Calculated properties

Q: What does r²SCAN with a full core hole give for a hydroxyl's O at interstitial H (charge +1) in amorphous InZnO_x (In/Zn = 1/2) (remark: such values missed their lab check; a learned potential made the glass; some sites aren't minima in HSE06; some sites include a lasting rearrangement of the glass)?
A: The 9-site average of the K-edge NEXAFS centroid shift for O bonded to 1 In and 2 Zn, with respect to the same atom in the defect-free cell is 0.95 eV and the O K-edge XAS centroid shift versus the same atom in the defect-free cell, averaged over 6 sites with 3 Zn neighbours is 1.07 eV.

Task: estimate the DD-r²SCAN result for a $\mathrm{V_{S}}$ center in 2H-WS$_2$ (overall spin moment 0 μB when the defect charge is 0, 1 μB when it is -1).
Answer: (0/1−) level relative to the valence band maximum 1.06 eV and (0/1−) level's depth below the conduction band minimum 0.45 eV

Q: What does DFT-r2SCAN give for vacancy-assisted Ga migration in NbC (space group #225) (substitutional on the C site, paired with V_C) (remark: not checked against measurements)?
A: The vacancy–solute binding energy, positive for attraction is -0.03 eV.

Q: What does harmonic transition-state theory on rev-vdW-DF2 give for the reaction Al(CH3)3* → Al(CH3)2* + CH3* on Al-terminated γ-TiAl(110) precovered with 4.4 N(CH3)2 per nm² (1.37 nm² cell) (remark: this method missed its lab check on clean surfaces' barriers; the layer rearranges into a higher form than its reference, and a lower one may exist; the saddle has no imaginary mode on a rigid slab)?
A: The log10 of the backward rate constant in site⁻¹ s⁻¹ at 300 °C and unit coverages is 0.7.

Task: estimate the DD-PBE0 on HSE06 geometries result for Ge on Al's site next to Zr on Al's site in α-Al2O3 (space group R-3c) (charge -1, spin 1/2, about C3 symmetry, nucleus: O with 2 Al at 1.78 to 1.79 Å and 1 Zr at 2.02 Å, 2.63 Å from the atom with the most spin, mean of 3 alike).
Answer: isotropic hyperfine parameter a for ¹⁷O 0.68 MHz, anisotropic ¹⁷O hyperfine coupling constant b (A∥ = a + 2b) -2.51 MHz, ¹⁷O NQCC -3.66 MHz and Voronoi spin population of the atom 0.018 electrons

Task: estimate the r²SCAN+rVV10 on rev-vdW-DF2 geometries result for an ordered monolayer of the carboxylic acid C12H24O3 (R-COOH → RCOO* + ½ H2, R = 11-hydroxyundecyl) on bare (110) surface of RuAl (packing density 5.32 molecules/nm², 2 per supercell) (remark: not checked against measurements; r2SCAN+rVV10's magnetism here may be an artefact).
Answer: average reaction energy per adsorbate (uncoated surface and gas as reference, negative = favourable) -2.50 eV and work function of the bare surface 4.81 eV

Task: estimate the rev-vdW-DF2//r²SCAN+rVV10 result for the reaction AsH2* + H* → AsH* + H2(g) (elimination from an adsorbed fragment; the group's H leaves with the other site's H) at the two atoms of one dimer (Ge-AsH2 and Ge-H) on otherwise H-terminated Ge(001)-(2×1) (in-plane supercell area 2.56 nm²) (remark: not checked against measurements; the path's product lies well above the lowest).
Answer: energy of reaction to the separated products 1.56 eV, energy change of reaction up to the adsorbed products 1.51 eV and desorption energy of the gas-phase product 0.05 eV

Q: What does r²SCAN+rVV10 give for a free-standing (011) slab of polar orthorhombic (Pca21) Hf$_{0.5}$Zr$_{0.5}$O$_2$ with 8 cation layers (c-axis polar, Hf and Zr planes alternating, in-plane biaxial strain of -3%, 1 × (OH⁻ on +P, H⁺ on −P) per 35 Å² cell) (remark: not checked against measurements; it may have no barrier to the lower form; only metastable)?
A: The bulk-normalized polar displacement at the slab center (component along the bulk polarization) is 81 % and the magnitude of the in-plane cation–anion polar displacement at the film center is 0.114 angstrom.

Q: What does RPBE give for an ordered alloy formed by replacing 1 out of every 16 W atoms with Re in W (space group #229) (W$_{15}$Re cell in Pm-3m, no net charge, uniaxial-stress tension in [100], other stress components zero)?
A: The true tensile stress at 15% strain is 25.5 GPa.

Q: What does PBEsol ΔSCF on r²SCAN+rVV10 geometries give for an O atom (bonded to 3 Pd of the surface) of reacted O3 (split into O2 (on Pd) and O (on Pd)) on adsorbate-free Pd(111) (coverage = 0.95/nm2) (remark: not checked against measurements; other products may be lower)?
A: The O 1s XPS BE shift (ref. O bonded to O in O$_3$ gas, adsorbate-free surface WF added) is -6.57 eV.

Q: What does r²SCAN-D4//ωB97X-D3(BJ) give for gaseous NbCl5(thf) (name: pentachloro(tetrahydrofuran)niobium) (remark: not checked against measurements)?
A: The vertical ionisation energy (VIE) is 9.60 eV, the adiabatic IP is 9.20 eV, the vertical electron affinity is 2.18 eV, the electron affinity (adiabatic) is 2.59 eV and the anion VDE is 2.70 eV.

Task: estimate the HSE06 on r²SCAN+rVV10 geometries result for Hf$_{0.5}$Zr$_{0.5}$O$_2$ in the antipolar Pbca phase with Si substituting on 3.12% of cation sites and uncompensated V_O on 3.12% of O sites (stress-free, Zr$_{16}$Hf$_{15}$SiO$_{62}$ SQS supercell, one configuration) (remark: not checked against measurements; an electronic state is unsure).
Answer: E$_{HOMO}$ − E$_{HOMO}$(polar Pca2_1 phase), anion-aligned 0.35 eV and lowest unoccupied level relative to that of the polar Pca21 phase, aligned at the anions -0.38 eV

Task: estimate the r²SCAN+rVV10 result for the etch step F2(g) → F (on the site's neighbour Si) + F (on the site's own Si), with the surface's Si-Si (the named bond) parted (the first reaction of F2 near the Si-Si chain bond of (*Si)(*SiH)2SiH) on H-terminated Si(110) (one H per surface Si atom) (A$_{cell}$ = 1.25 nm²).
Answer: Δμ$_z$ per cell (surface with adsorbed products − initial surface, z pointing out of the surface) -0.11 e Å

Task: estimate the PBEsol on HSE06 geometries result for a $\mathrm{Pb_{Mg}}$ center in MgO (charge +1, spin 1/2, about Oh symmetry, nucleus: O with 5 Mg at 2.02 to 2.16 Å and 1 Pb at 2.24 Å, 2.24 Å from the atom with the most spin, mean of 6 alike).
Answer: isotropic hyperfine parameter a for ¹⁷O -66.0 MHz, anisotropic ¹⁷O hyperfine coupling constant b (A∥ = a + 2b) -17.1 MHz, ¹⁷O NQCC -1.66 MHz and Voronoi spin population of the atom 0.107 electrons

Task: estimate the HSE06 (partly with r²SCAN force constants) + T-matrix result for Si on Ge's site in rutile GeO2 (space group P42/mnm) (neutral) (remark: not checked against measurements).
Answer: first (lowest) phonon-scattering resonance frequency, from phase shifts, whether sharp or broad 6.3 THz

Task: estimate the DFT-HSE06 result for a silicon dangling bond with three silicon neighbors after hydrogen addition, close to the interface of HfSiO$_4$ with Si(001) (0.7 Å deep in Si, interface 1, top HfSiO$_4$/Si(001) interface) (remark: one site in one model; shallow levels aren't counted; a lower structure may be missing).
Answer: stable charge state throughout the Si band gap 0.00 e

Task: estimate the RPBE on r²SCAN geometries result for vacancy-assisted Ti migration in RhSi (space group #62) (Rh-site species + V_Rh pair, cell setting b < a < c, chemical-potential range cut off by elemental precipitation or spontaneous vacancies, stability against other compounds not imposed) (remark: the same calculation in r2SCAN missed its lab check; an upper bound; diffusion in real samples may be far faster).
Answer: E$_a$ for diffusion, equilibrium c$_v$, Rh-rich 5.18 eV and E$_a$ for diffusion, equilibrium c$_v$, Si-rich 3.60 eV

Q: What does r²SCAN-D4/SMD//B3LYP-D4 with 12 explicit outer waters give for the aqueous equilibrium [Ce(SO4)(H2O)7]²⁺ + SO4²⁻ ⇌ [Ce(SO4)2(H2O)5] + 2 H2O (ligand, in any protonation state: sulfate) (remark: the same calculation in ωB97M-V/SMD missed its lab check; the method's mean absolute error on like measurements is 2.9 log units)?
A: The log10 of the complex formation constant at 25 °C is 9.1.

Task: estimate the LAK on r²SCAN geometries result for AlAs:Zn (F-43m, [Zn] = 1.4×10²¹ cm⁻³, 6.25% of the Al sublattice) (without spin-orbit coupling, periodic arrangement of neutral dopant atoms, undoped bulk r2SCAN cell dimensions) (remark: the same calculation in HSE06 missed its lab check).
Answer: calculated energy gap change due to doping, between the band edges of host character -0.069 eV

Task: estimate the RPBE-D3//r²SCAN+rVV10 result for hexafluoroacetylacetone (enol) adsorbed on hydroxylated wurtzite ZnO(0001), with 5.6 bridging OH per nm² (undissociated, 0.92 molecules/nm²) (remark: not checked against measurements; the slab has an unscreened polarization field; a bond of the surface opens).
Answer: energy of adsorption, negative when adsorption is favorable -1.98 eV

Q: What does rev-vdW-DF2 give for the band of the scissor of CH2 bonded to C and Ir (one mode per cell) at the reacting site after the step Ru(EtCp)2 → C14H17Ru* + H* (Ru(EtCp)2 dissociates at a C-H bond of an ethyl's CH3) on (2×2)-O/Ir(111), 0.25 ML in fcc hollow sites (1.0 nm² per periodic cell) (remark: such values missed their lab check in r2SCAN+rVV10; the product may have lower forms)?
A: The harmonic frequency is 1379 1/cm.

Q: What does HSE06 on r²SCAN+rVV10 geometries give for wurtzite ZnS with Cd on 41.7% of the cation sites (stress-free, one quasi-random Zn28Cd20S48 cell, lowest unconstrained path found for polarization reversal in 48 formula units) (remark: not checked against measurements)?
A: The energy barrier for polarization reversal is 63.6 meV per formula unit.

Task: estimate the HSE06 ΔSCF result for an O atom (bonded to 1 In at 2.02 Å and 2 Hf at 2.05 to 2.17 Å; 2.3 Å from the defect's centre; 0.3 Å into the amorphous In3GaZn2O8 from the interface) at an O vacancy (charge +2; 0.7 Å into the amorphous In3GaZn2O8 from the interface) in a stack of all-amorphous HfO$_2$-on-In$_3$GaZn$_2$O$_8$ stack (remark: atoms' shifts narrowly missed their lab check; one small model of the interface).
Answer: O 1s core-level shift relative to the same atom in the defect-free structure 0.78 eV

Task: estimate the ωB97X-D3(BJ) result for the reactant complex of the gas-phase protolysis Pt(CH3)(NH2)2Cp + NH3 → Pt(NH2)3Cp + CH4 (calculated as a singlet).
Answer: Pt–C distance (bond broken in the reaction) 2.01 angstrom, Mayer bond order (MBO) of the Pt–C bond cleaved during the reaction 1.04, H–N distance (bond broken in the reaction) 1.01 angstrom, Mayer bond order (MBO) of the H–N bond cleaved during the reaction 0.94, Pt-N internuclear distance for the bond formed in going from reactants to products 2.11 angstrom and Mayer bond index of the Pt-N bond that the reaction creates 0.55

Q: What does ωB97M-V/SMD//B3LYP-D4 give for the aqueous cleavage of the Si-O bond of Si(OH)3-OAl(OH)3⁻ (a cluster model of a silicate of Al) by F⁻ (3 additional explicit H₂O, etchant at 1 mol L⁻¹, associative reaction path) (remark: this method missed its lab check; continuum solvation is poor at so high a charge; includes the metal's uptake of water; the metal may hold too few waters; forms with a further bridge, which can be much lower, were left out)?
A: The electronic energy of adduct IM1 with respect to the separated reactants is -34.7 kJ mol⁻¹, the relative electronic energy of TS2 (H transfer, separated reactants as zero) is 6.0 kJ mol⁻¹, the ΔE$_{elec}$ of INT2 (adduct) vs. separated reactants is -25.2 kJ mol⁻¹ and the electronic energy ΔE of the third TS (rupture of the Si–O bond) measured from the isolated reactants is -1.7 kJ mol⁻¹.

Task: estimate the PBEsol at r²SCAN's lattice result for the $\mathrm{C_{i}}$–$\mathrm{C_{i}}$ complex in 4H-SiC (4H polytype, charge +1, Cs symmetry, local vibrational mode: the highest of 4, shared by the defect's C and C).
Answer: harmonic vibrational frequency 1658 1/cm

Task: estimate the DFT-r2SCAN result for TiO2 (space group P42/mnm) (rutile-type structure, in tension along [100], other stresses relaxed) (remark: past the first instability in r2SCAN).
Answer: transverse strain perpendicular to the loading direction and to [010] at 2.5% tensile strain -0.4 %, transverse strain perpendicular to the loading direction and to [010] at 5% tensile strain -0.8 %, transverse strain perpendicular to the loading direction and to [010] at 7.5% tensile strain -1.2 %, transverse strain perpendicular to the loading direction and to [010] at 10% tensile strain -1.6 %, transverse strain perpendicular to the loading direction and to [010] at 12.5% tensile strain -1.9 % and transverse strain perpendicular to the loading direction and to [010] at 15% tensile strain -2.3 %

Task: estimate the RPBE result for a normal Hf-O bond near the interface of a-HfO$_2$ on a MoS$_2$ monolayer (2.1 Å into the amorphous HfO2 from interface 1, total charge 0, reaction: Hf-O + HF → Hf-F + H-O) (remark: one path at one site in one model; a doubtful saddle; no saddle lies above both ends; not checked against measurements).
Answer: E$_{TS}$ − E$_{FS}$ 1.34 eV

Task: estimate the RPBE ΔSCF on r²SCAN+rVV10 geometries result for a surface Cu atom (bonded to H and 9 Cu; level with the adsorbate-free surface's top heavy atom; one of 3 alike) beside the adsorbed product of the step NH3 → NH2* + H* (NH3 dissociates at a bond to H) on adsorbate-free Cu(111) (coverage = 1.14/nm2) (remark: the product may have lower forms).
Answer: Cu 2p3/2 BE (vs. E$_F$, one-point calibration to experiment) 932.71 eV and Cu 2p3/2 binding energy shift relative to the substrate peak -0.10 eV

Task: estimate the LAK + Landauer transport result for the Zn_Si substitutional defect at the (011) twin boundary of MnP-type NiSi (solute concentration per unit boundary area: 3.01 nm⁻²) (remark: the same calculation in r2SCAN missed its lab check on pure metals' clean boundaries; the solute hardly binds there; the solute's site lies off the boundary plane; may not be converged).
Answer: ΔRA relative to the clean boundary 1.04 fΩ m², resistance-area product 2.92 fΩ m², mean electron reflectivity 62.0 % and Landauer conductance divided by cross-sectional area 0.2123 ×10¹⁵ S/m²

Task: estimate the LAK on r²SCAN geometries result for an O atom (bonded to 3 In and 1 Ga; to 2 In and 1 Ga without the defect; 3.54 Å from the defect) at an O vacancy (charge +2; the missing O was bonded to 2 In, 1 Ga and 1 Zn; nearest metals In at 2.3 Å, In at 2.6 Å, Zn at 2.7 Å, Ga at 2.7 Å and In at 3.4 Å) in a-In–Ga–Zn–O with cation ratio In:Ga:Zn = 2:3:1 (remark: such values missed their lab check; a learned potential made the glass).
Answer: ¹⁷O quadrupole coupling C_Q (eQV_zz/h) 2.87 MHz

Task: estimate the HSE06 ΔSCF on r²SCAN geometries result for the $\mathrm{Al_{Y}}$–$\mathrm{F_{O}}$ complex in C-type Y$_2$O$_3$ (charge -1, on the Y site with 6 O at 2.25 to 2.33 Å, atom: Al with 3 O at 1.82 to 1.86 Å and 3 Y at 2.96 to 3.02 Å, part of the defect) (remark: such values missed their lab check, which had only other elements).
Answer: ΔE$_B$(Al 2p) relative to Al_Y (q = 0) -1.73 eV